Simulation summary

TaLaBa<sub>2</sub>O<sub>6</sub> [R-3], -0.75% [1-100] uniaxial strain / HSE06 / theoretical minimum direct energy gap 5.207 eV / ΔE vs. the undeformed cell -0.582 meV atom⁻¹ / longitudinal stress in uniaxial tension (+) or compression (−) 0.165 GPa
Ta7Co6 [R-3m], +1% biaxial strain in the (0001) plane / SevenNet-l3i5 (machine-learned potential) / volume per atom 14.5 A^3/atom
PtCo<sub>2</sub>PdGe<sub>2</sub> [Amm2] / PBEsol / lattice constant a 5.171 angstrom / lattice parameter b 4.441 angstrom / c 6.996 angstrom / volumetric mass density 11.67 g/cc / mean distance to the closest neighbouring atom 2.426 angstrom / minimum first-shell distance around Ge 2.402 angstrom
Sn4PdNiOs2Ta4 [I-4, No. 82] / HSE06 / theoretical band gap 0.84 eV
CoPuC<sub>2</sub> [Amm2], (001) biaxial strain, ε = +2.25% / vdW-DF2 / volume per atom 13.8 A^3/atom
RbKNaP [P63mc] / LDA / theoretical minimum direct energy gap 0.472 eV
Mg<sub>4</sub>SSe<sub>3</sub> [Amm2], (001) biaxial strain, ε = +1.2% / PBEsol / electron effective mass 0.20 m0
IrV<sub>7</sub> [I4/mmm] / PBEsol / C33 368.5 GPa / C44 65.35 GPa / Poisson's ratio (Voigt–Reuss–Hill average) 0.341 / longitudinal sound speed in the polycrystalline material 6.187 km s⁻¹ / transverse wave speed c<sub>T</sub> in a polycrystalline solid 3.039 km s⁻¹ / Debye temperature derived from elastic moduli 432.9 K
Cr4Al11 [P-1], at 12 GPa / PBEsol+DMFT / theoretical band gap 0.00 eV
RuIr8 [I4/mmm] / PBEsol+DMFT / maximum long-time d-shell magnetic moment in the paramagnetic phase 0.119 μ_B / maximum instantaneous local moment of a d shell 1.568 μ_B / ratio of the quasiparticle effective mass to the band mass 1.027
CdMgS<sub>2</sub> [P3m1] / PBEsol+D3(BJ) / m<sub>h</sub>* (harmonic average over directions) 0.493 m0
Cr<sub>2</sub>NbTiN<sub>4</sub> [Pmm2], 4.5 GPa / r2SCAN / theoretical band gap 0.00 eV
CaMn2As2 [P-3m1] / PBEsol (remark: not the ground state) / magnetic moment 0.87 Bohr magnetons per atom
C28H12F4N4O2S2 [P-1], at 2 GPa / rVV10 / lowest ω<sub>opt</sub>(Γ) (< 0 if imaginary) 56.92 cm-1
alpha-CTa<sub>2</sub> [P-3m1], 2.5 GPa / r2SCAN+rVV10 / D(E) averaged from about 0.2 eV below to about 0.2 eV above E<sub>F</sub> 0.222 states/eV per atom / average v<sub>F</sub> 5.030 10⁵ m/s
In<sub>6</sub>Se<sub>5</sub> [C2/m] / r2SCAN / ΔE<sub>f</sub> -0.45 eV atom⁻¹